Computed values

AgCuNa4Sb2 (No. 51)
functional: r2SCAN+rVV10
volume: 24.8 Å³ per atom